| Formula | Space group | Case | Theory | Change in net spin moment caused by a single vacancy [Bohr magnetons] |
|---|---|---|---|---|
| CaAgBi2 | P4/nmm | neutral Bi vacancy | r2SCAN+rVV10 | 0.00 |